Calculated properties

Q: What does r²SCAN ΔSCF on HSE06 geometries give for a Zr atom (bonded to 5 O at 1.94 to 2.25 Å and 1 Si at 2.88 Å; 2.0 Å from the defect's centre; 1.2 Å into the amorphous Hf0.5Zr0.5O2 from the interface) at an O vacancy (charge 0; 0.3 Å into the amorphous Hf0.5Zr0.5O2 from the interface) in a stack of amorphous Hf0.5Zr0.5O2 on amorphous SiO2 (remark: atoms' shifts narrowly missed their lab check; one small model of the interface)?
A: The core-level Zr 3d binding-energy shift (relative to the same atom without the defect) is -0.29 eV.

Q: What does r²SCAN ΔSCF give for a Zr atom (bonded to 5 O at 2.06 to 2.33 Å and 2 N at 2.09 to 2.73 Å; bonded to the added N; 2.7 Å into the amorphous ZrO2 from the electrode's outer plane) at N on O's site (2.0 Å into the amorphous ZrO2 from the electrode's outer plane) in a stack of TiN(001)–amorphous ZrO<sub>2</sub>–TiN(001) junction with O added at an areal density of 5.2 nm⁻² (remark: atoms' shifts narrowly missed their lab check; one small model of the interface)?
A: The core-level Zr 3d binding-energy shift (relative to the same atom without the defect) is -0.42 eV.